Calculated properties

the reaction CH3CH2CH3* → CH3CH2CH2* + H* on Co/Si-terminated CoSi(100) | optB88-vdW//rev-vdW-DF2 (remark: not checked against measurements) | reaction energy with each species adsorbed separately: 0.19 eV
the reaction CH2NH2* → CH2NH* + H* on Mo(111) | RPBE//rev-vdW-DF2 (remark: not checked against measurements) | reaction energy with each species adsorbed separately: -0.53 eV
GaN(10$\bar{1}$0) with NH$_{2}$ on every surface Ga and H on every surface N, one per atom, reaction N-H* + N-GaMe2* → (N)2GaMe* + CH4 (later ligand exchange; following N-H* + GaMe3 → N-GaMe2* + CH4; the grafted Ga is bonded to one N and one NH2 of the surface), surface supercell of 0.99 nm² | rev-vdW-DF2//r2SCAN+rVV10 (remark: not checked against measurements) | overall reaction energy to separated products, best site found: 0.43 eV
the reaction CH3C(C)CC(CH3)CO* → CH3C(C)CCCH3* + CO* on Ru(10-11) | RPBE//rev-vdW-DF2 (remark: not checked against measurements) | reaction energy with each species adsorbed separately: -0.63 eV
amorphous SiO2 with 4.1 OH per nm², reaction O-H* + PH2(tBu) → O-PH(tBu)* + H2 (PH2(tBu) = (tert-butyl)phosphine), 1.45 nm² cell | rev-vdW-DF2//r2SCAN+rVV10 (remark: not checked against measurements; one patch of a glass that a learned potential made; the slab has a lower form) | energy of the adsorbed products relative to the separated reactants: -0.47 eV | overall energy change of reaction from isolated reactants to isolated products: -0.42 eV | ΔE$_{des}$ (gaseous product): 0.05 eV
Cl loss from SiHCl$_{3}$* to give SiHCl$_{2}$* and Cl* on the Si-terminated (10$\bar{1}$1) facet of hexagonal-phase MoSi$_{2}$ | rev-vdW-DF2 (remark: not checked against measurements) | reaction energy with each species adsorbed separately: -0.79 eV
reaction cyclo[CH2CH2CHCHCH]* → CpH* + H* on Ni-terminated δ-Ni2Si(100) (axes b < a < c) | optB88-vdW//rev-vdW-DF2 (remark: not checked against measurements) | reaction energy with each species adsorbed separately: -0.23 eV
amorphous Si3N4 with 4.3 NH2 and 4.3 NH per nm², carrying the product of Ru(tmm)(CO)3 → Ru(tmm)(CO)2* + CO, reaction Ru(tmm)(CO)2* + H2 → Ru(tmm)(CO)(H2)* + CO, supercell area of 1.16 nm² | rev-vdW-DF2//r2SCAN+rVV10 (remark: not checked against measurements; its edge-sharing tetrahedra may be unusually reactive; one patch of a glass that a learned potential made; the slab has a lower form) | energy of the adsorbed products relative to the separated reactants: 1.24 eV | overall energy change of reaction from isolated reactants to isolated products: 1.42 eV | ΔE$_{des}$ (gaseous product): 0.18 eV
clean (100)-oriented TiN surface, reaction BuCCH → C6H10* (in which its C bonds to the surface's N; BuCCH = 1-hexyne), supercell area of 1.16 nm² | optB88-vdW//r2SCAN+rVV10 (remark: not checked against measurements) | energy of the adsorbed products relative to the separated reactants: -0.87 eV
surface reaction NH$_{2}$_ads → NH_ads + H_ads on C54-type TiSi$_{2}$(131) terminated by both Si and Ti atoms (axis convention a < b < c) | r2SCAN+rVV10//rev-vdW-DF2 (remark: not checked against measurements) | reaction energy with each species adsorbed separately: -0.41 eV
the reaction Al(CH3CH(CH2)CH3)3* → Al(CH3CH(CH2)CH3)2* + CH3CH(CH2)CH3* on Al/Ir-terminated IrAl(110) | RPBE//rev-vdW-DF2 (remark: this method puts whole depositions too far uphill) | reaction energy with each species adsorbed separately: -1.08 eV
dehydrogenation of HCOOH* to HCOO* by adsorbed N,N'-dimethylacetamidinate to form the adsorbed amidine on Rh(111), HMe-amd: N,N'-dimethylacetamidine, Me-amd: N,N'-dimethylacetamidinate | RPBE//rev-vdW-DF2 (remark: not checked against measurements) | reaction energy with each species adsorbed separately: -0.06 eV
bare copper(111), reaction CoCp2 → Co(C5H5)* + C5H5* (CoCp2 = bis(cyclopentadienyl)cobalt) at a full inhibitor layer of acetylacetone (enol) (bound by Hacac → C5H7O2* + ½ H2; 2.7 per nm²), supercell area of 1.48 nm² | r2SCAN+rVV10 (remark: not checked against measurements; the inhibitors move aside, over an unknown barrier) | energy of the adsorbed products relative to the separated reactants: -0.65 eV
reaction Nb(N(CH3)2)2* → Nb(N(CH3)2)* + N(CH3)2* on Si-terminated NbSi2(10-12) | RPBE//rev-vdW-DF2 (remark: this method puts whole depositions too far uphill) | reaction energy with each species adsorbed separately: -0.34 eV
AlN(10$\bar{1}$0) with NH$_{2}$ on every surface Al and H on every surface N, one per atom, reaction N-H* + N-AlCl2* → (N)2AlCl* + HCl (later ligand exchange; following N-H* + AlCl3 → N-AlCl2* + HCl; the grafted Al is bonded to one N and two NH2 of the surface), surface supercell of 0.93 nm² | RPBE//r2SCAN+rVV10 (remark: not checked against measurements) | overall reaction energy to separated products, best site found: 1.83 eV
clean (110)-oriented NiAl surface, reaction HfCl4 → HfCl3* + Cl*, supercell area of 0.92 nm² | r2SCAN+rVV10 (remark: not checked against measurements) | energy of the adsorbed products relative to the separated reactants: -1.28 eV